crystal, symmetry, method, mean atomic volume [Å^3/atom]
RbFe2Te3, "Cmcm, no. 63", r2SCAN, 32.9